Computed values

Crystal; Space group; Method; Excess enthalpy over a mechanical mixture of Pm In5AlP4Sb2 and Pm In5AlAs4Sb2 [meV per atom]
In5AlAsP3Sb2; Pm; r2SCAN meta-GGA; -0.610